Simulation summary

Within r²SCAN, Ba2LaCu2TaO8 (space group P4/mmm) is found to have a formation energy per atom of -2.65 eV atom⁻¹. Ba3CeS7 (space group Imm2) was studied in HSE06, where its calculated minimum direct band gap equals 2.12 eV. Within PBEsol, Na2MgSiO4 (space group Pc) (temperature: 300) is found to have a κ_L in the highest-conductivity direction (BTE, PBEsol, 300 K) of 6.68 W/mK, an average lattice thermal conductivity of the isotopically pure crystal at 300 K (BTE, PBEsol) of 5.57 W/mK, a τ_4ph⁻¹/τ_tot⁻¹ of heat-carrying modes (300 K, BTE, PBEsol) of 9.8 %, a Λ_50 (PBEsol phonon BTE, 300 K) of 42.7 nm, an a-axis lattice thermal conductivity at 300 K (BTE, PBEsol) of 5.34 W/mK and a lattice thermal conductivity along the b axis at 300 K from the Boltzmann transport equation with PBEsol of 4.68 W/mK. HfTa3C4 (space group Pm-3m) was studied in r²SCAN, where its formation energy per atom equals -0.80 eV atom⁻¹. A (010)-oriented surface of Fe8Ga2Ge (space group C2/m) was studied in r²SCAN, where its surface energy equals 1.89 J/m^2. Within r²SCAN, Sr3CaAu (space group Cm) is found to have a K_0 of 17 GPa. Within r²SCAN, a (211)-oriented surface of Nb7Mo2 (space group Immm) is found to have a WF of 4.09 eV. magnesium gallate (MgGa2O4) (space group P4_122) (temperature: 300, grain: 50, mass of: Mg, mass: 50.9) was studied in Boltzmann equation in PET-OMat, on a structure that the potential relaxed and DFT didn't, with Mg's mass set to 50.9, where its direction-averaged κ_L (50 nm grains, 300 K, MLIP phonon BTE, one element's mass altered) equals 7.43 W/mK. Within r²SCAN, Fe2CoCu (space group I4/mmm) is found to have a highest magnetic moment on any atom of 2.92 μ_B, a magnetic polarization J of 1.87 T, an abs((N_↑ − N_↓)/(N_↑ + N_↓)) at E_F of 50 % and an energy of the lowest non-ferromagnetic order relative to the ferromagnetic state of 229 meV per magnetic atom. Fe13Co3 (space group P4/mmm) was studied in PBEsol, where its average phonon-limited current spin polarization equals 62 %, its highest spin polarisation of the phonon-limited conductivity along any direction equals 63 %, its magnitude of the average transport spin polarization (electron–phonon scattering only) equals 62 % and its ρ_el-ph (T = 300 K, lowest-resistivity direction) equals 6.72 μΩ·cm. PrZnSbO (space group P4/nmm) was studied in HSE06, where its V/N equals 21.2 Å^3/atom. Within r²SCAN, Sc2SeO6 (space group P2_12_12_1) is found to have a LTC in the direction of easiest heat flow at 300 K from the phonon Boltzmann equation at the r2SCAN level of 5.44 W/mK. ordered ZnSiSb0.5As1.5 (space group C2) was studied in r²SCAN+rVV10, where its LTC in the direction of easiest heat flow at 300 K from the phonon Boltzmann equation at the r2SCAN level equals 18.23 W/mK. A (331)-oriented surface of Heusler Ni2MnGe was studied in r²SCAN (remark: perhaps lowered by a distortion), where its surface energy equals 1.50 J/m^2. Within AMSET without the carriers' screening of phonons (r²SCAN's bands fitted to HSE06's, with spin-orbit coupling), SrAl2SiO3N2 (space group P2_12_12_1) is found to have a polar optical phonon (POP) fraction of intrinsic electron scattering at 600 K of 99 %, an AMSET peak σS² along the most favourable axis divided by σS² along the least favourable axis at equal n-type doping and 600 K of 1.2, a maximum n-type power factor along the best axis at 600 K (AMSET) of 1.6 μW/(cm K²), an electrical conductivity σ calculated with AMSET for 10¹⁹ cm⁻³ electron doping at 600 K of 15 S/cm and an AMSET-calculated mobility at 600 K for an electron concentration of 10¹⁹ cm⁻³ of 10 cm²/(V s). Within r²SCAN, Mn4PdS8 (space group C2/m) is found to have a TDDFT absorption depth at 30.4 nm of 49.6 nm, a TDDFT absorption depth at 58.4 nm of 10.2 nm, a R(30.4 nm) from TDDFT of 0.31 % and a R(58.4 nm) from TDDFT of 20.9 %. LaNi2GeAs (space group I4mm) was studied in r²SCAN, where its calculated bandgap energy equals 0.00 eV. NaHf3S6 (space group P-3m1) was studied in r²SCAN+rVV10, where its rigidity modulus equals 30 GPa and its modulus of elasticity in tension equals 74 GPa. CsKTe (space group P4/nmm) was studied in Boltzmann equation in r²SCAN+rVV10, where its r2SCAN BTE coherent share of κ_lat at 300 K equals 6.00 %, its κ_L anisotropy (max/min) at 300 K from the r²SCAN phonon BTE equals 1.26, its r2SCAN BTE phonon thermal conductivity κ_ph in the direction of poorest heat conduction at 300 K equals 0.76 W/mK, its mean ratio of phonon line width to phonon frequency at 300 K (DFT-BTE, r2SCAN) equals 3.50 % and its average κ_L at 300 K (BTE, r2SCAN) equals 0.89 W/mK. InAsTe3 (space group P21/c) was studied in HSE06, where its V/N equals 36.7 Å^3/atom. ordered Sc0.5Al0.5N (space group Pna2_1) was studied in r²SCAN, where its crystal density equals 3.42 g/cm^3, its E_compound − E_competing phases equals 177 meV atom⁻¹ and its cohesive energy per atom equals 6.03 eV atom⁻¹. Na2BaGeO4 (space group I-42m) was studied in r²SCAN, where its crystal density equals 4.49 g/cm^3, its E_compound − E_competing phases equals 12 meV atom⁻¹ and its cohesive energy per atom equals 4.66 eV atom⁻¹. Within the bands' velocities (r²SCAN, with PBEsol's spin-orbit correction), IrZn (space group P-6m2) is found to have a r²SCAN intraband plasma frequency with spin-orbit coupling correction, if any of 6.70 eV. A (10-10)-oriented surface of ScFeGe (space group P-62m) was studied in r²SCAN, where its surface energy equals 1.73 J/m^2.